First-principles data

## BaIr<sub>3</sub>Si<sub>2</sub> (P6/mmm)
DFT (r2SCAN) results
product of resistivity and electron mean free path along the least favourable axis: 35.1 ×10⁻¹⁶ Ω m²

## CuAlO(AsO4) (P21/c)
DFT (r2SCAN) results
elastic shear modulus: 37.2 GPa
tensile modulus: 95.4 GPa
Poisson's ratio ν: 0.28
mass per unit volume: 3.92 g/cm³
hydrostatic bulk modulus: 72.1 GPa
elastic anisotropy index Aᵁ: 0.47
experimental value: density = 3.93 g/cm³ (urusovite, calculated from X-ray cell)